Calculated properties

Q: What does DFT (PBEsol) give for ordered Sr$_{0.5}$Ca$_{0.5}$HfO$_3$ [P4/mmm]?
A: The atomic volume is 14 Å3/atom.